Computed values

Formula; Space group; System; Method; Remark; Result
pyrite-type MgTe2; Pa-3; (110) surface, ending in Te over Mg (out of Mg2Te2) and Te, from the bulk band edges; r²SCAN+rVV10; -; IP 5.51 eV
MnP-type PtSi; -; Mg as a dilute alloying solute; r2SCAN; it replaces Si; "solution energy at the solubility limit -0.23 eV; volume change of the host lattice 1.5 Å³ per solute atom"
KSi2P3; C2/c; Al on Si's site, site 8f at 0.25 0.19 0.75; r²SCAN with HSE06 band edges; -; "(0/1-) defect level above the top of the valence band 0.22 eV; (0/1-) defect level below the bottom of the conduction band 1.46 eV"
La-Pt-Ga compound La₃Pt₄Ga₂; C2/m; (001) facet, Pt termination above Ga; r2SCAN; -; surface energy 0.89 J m⁻²